Calculated properties

Calculations on the (20-1) surface of KTi5Se8 (space group C2/m) (ending in half a plane of K over Se) with r²SCAN yield a tensile surface stress averaged over directions of 0.1 N/m.

With r²SCAN+U, we obtain for a (100)-oriented Sr2TiMoO6 surface (space group C2/m, no. 12) (terminated by 2 O, with Sr2TiMoO2 beneath) a tensile surface stress averaged over directions of 0.2 N/m.

With r²SCAN+rVV10, we obtain for a (11-20)-oriented 2H-gallium antimonide surface (GaSb-terminated, with GaSb beneath) a tensile surface stress averaged over directions of 0.3 N/m.

With r²SCAN, we obtain for a (114)-oriented Sc3Zn5 surface (space group I4/mmm, no. 139) (Sc2Zn3-terminated, with ScZn2 beneath) a tensile surface stress averaged over directions of 1.4 N/m.

Calculations on a (100)-oriented Fe3B2 surface (space group P4/mbm, no. 127) (terminated by a half-occupied layer of Fe, with B beneath) with r²SCAN yield a tensile surface stress averaged over directions of 3.4 N/m.

Calculations on a (0001)-oriented Pt4B surface (space group R-3m, no. 166) (terminated by 2 Pt, with B beneath) with r²SCAN yield a tensile surface stress averaged over directions of 5.3 N/m.

Calculations on the (110) surface of cubic SrVO3 (space group Pm-3m) (ending in half a plane of O over SrVO) with r²SCAN yield a tensile surface stress averaged over directions of -0.4 N/m.

Calculations on a (100)-oriented Sr3Ni4Ge4 surface (space group Immm, no. 71) (Sr3Ni4Ge4-terminated, with Sr3Ni4Ge4 beneath) with r²SCAN yield a tensile surface stress averaged over directions of 0.8 N/m.

Calculations on the (10-11) surface of SrMgAu2Ga2 (space group P-3m1) (ending in half a plane of Mg over Au) with r²SCAN yield a tensile surface stress averaged over directions of 0.6 N/m.

With r²SCAN, we obtain for a (10-10)-oriented YMg2 Laves phase surface (terminated by a half-occupied layer of Mg, with 2 Mg and Y2Mg beneath) a tensile surface stress averaged over directions of 0.5 N/m.

With r²SCAN, we obtain for the (001) surface of TaCo2B (space group P21/c) (ending in Ta over B) a tensile surface stress averaged over directions of 3.3 N/m.

With r²SCAN+U, we obtain for a (010)-oriented trititanium pentoxide surface (space group C2/m, no. 12) (Ti3O5-terminated, with Ti3O5 beneath) a tensile surface stress averaged over directions of 1.2 N/m.